DFT results

[PBE] rhombohedral Ge2 Ti1 Zr1(11-20) (space group R-3m), 7.6 Å slab: electronic density of states near the Fermi level (within about 0.2 eV) = 0.784 states/eV per atom
[PBEsol] MgAgAs-type ScAuSn, substitutional Y on the Sc site, 25% Y substitution: calculated energy gap between occupied and unoccupied states = 0.137 eV
[LAK] monoclinic Al2 Ga3 In1 N6 (space group Pm), substitutional Sc on the Al site (site 2 of 2), 1 in every 4 substituted (remark: doubtful: it includes the strain energy of another functional's geometry): substitutional energy = -0.13 eV
[PBE] trigonal Al2 As1 P1(11-20) (space group P3m1), 7.9 Å slab: electron affinity χ = 3.84 eV